VNa3O3S in No. 161; r²SCAN; density: 2.61 g/cm³; energy above competing phases: -7 meV/atom; cohesive energy: 4.52 eV/atom
SrMnO3 in Pm-3m; r²SCAN; formation energy: -2.6 eV/atom
ScAl in Cmcm; GGA-PBE; largest atomic moment: 0.11 μB; magnetisation: 0.06 T; size of the spin polarisation at Fermi level: 1 %; lead of parallel spins over the best other order: 2 meV per magnetic atom
CrCsCl3 in No. 221; GGA-PBE; density: 3.69 g/cm³; energy above competing phases: 82 meV/atom; cohesive energy: 3.26 eV/atom; states at Fermi level: 0.19 per eV per atom
AlP3O9 in R32; DD-r²SCANH; calculated band gap: 11.2 eV
Rb2AgSb in Cmcm; HSE; calculated band gap: 1.8 eV
Ta2PbO6 in No. 123, spin polarization neglected; r²SCAN; density: 8.86 g/cm³; cohesive energy: 6.71 eV/atom
VAgK2Se4 in No. 70; r²SCAN+rVV10; density: 4.01 g/cm³; energy above competing phases: 38 meV/atom; cohesive energy: 3.55 eV/atom
BeCO3 in No. 40; r²SCAN0; calculated least direct gap: 9.36 eV; density: 2.26 g/cm³; energy above competing phases: 14 meV/atom
VLaS3 in No. 62; r²SCAN+rVV10 (remark: the magnetic order is undecided); magnetic moment: 0.4 μB/atom
Mn3OsO6 in P1; r²SCAN+U; calculated least direct gap: 1.04 eV
CrMnO4 in No. 29; r²SCAN+U; formation energy: -1.9 eV/atom